Formula; Space group; Method; ΔHf [eV atom⁻¹]
Pr2Rh5B4; Fmmm, orthorhombic; DFT-r2SCAN; -0.74
Ti2Bi; I4/mmm, tetragonal; r2SCAN+rVV10; -0.24
SrPdGe3; I4mm, tetragonal; DFT-r2SCAN; -0.57
V6IrSi; Pm-3, cubic; DFT-r2SCAN; -0.52
ordered In0.5Al0.5Se; I4/mcm, tetragonal; DFT-r2SCAN; -0.85
Mg7Al16SnGe8N32; I-42m; r2SCANh; -1.06
Bi2Sb2Te3Se3; R3m; r2SCAN+rVV10; -0.29
Ag16Cd8ZrSi7S32; Cm, monoclinic; r2SCANh; -0.65